{"formula": "gunningite (ZnSO4·H2O)", "case": "(010) face, a half-occupied layer of Zn termination above 2 O", "xc": "r²SCAN", "displacement of surface zinc atoms away from the middle of the slab [angstrom]": -1.36}
{"formula": "InSiSe3(20-1) slab", "sg": "C2/m, no. 12", "case": "Se termination above Se and In, from the bulk band edges", "xc": "HSE", "EA [eV]": 4.25}
{"formula": "brannerite-type ZnV2O6", "sg": "C2/m", "case": "self-trapped hole", "xc": "r²SCAN", "self-trapping energy [eV]": 0.04, "energy level above the valence band maximum [eV]": 0.58, "lattice deformation energy [eV]": 0.54}
{"formula": "La2Al4O9(100) slab", "sg": "Pbam, no. 55", "case": "La (out of LaAlO2) termination above AlO2 (out of LaAlO2) and 2 O, from the bulk band edges", "xc": "r²SCAN", "ionization potential [eV]": 3.06}
{"formula": "ferroelectric orthorhombic hafnia", "case": "Zr_{Hf}-V_{O} associate", "xc": "HSE", "double acceptor level (−/2−) above Ev [eV]": 5.43, "double acceptor level (−/2−) below Ec [eV]": 0.66}
{"formula": "wurtzite GaN", "sg": "P63mc", "case": "C on N's site next to a vacancy of Ga", "xc": "HSE", "remark": "C_N–v_Ga(+4) can rearrange into a lower defect; C_N–v_Ga can rearrange into a lower defect; the host may rearrange around C_N(+3)", "Eb (> 0 is attractive) for p-type limit, EF = Ev [eV]": 6.10}
{"formula": "Ta2O5 (tantala)", "sg": "Cm, no. 8", "case": "Cl_{O}, 2a (0.59, 0, 0.37)", "xc": "r2SCAN with HSE06 band edges", "remark": "further charges may be stable", "no. of unpaired electrons for defect charge +1": 0.00, "no. of unpaired electrons for defect charge 0": 1}
{"formula": "Al2SiTe(110) slab", "sg": "I-42d, no. 122", "case": "Al termination above SiTe", "xc": "r2SCAN+rVV10", "specific surface energy [J/m2]": 0.84}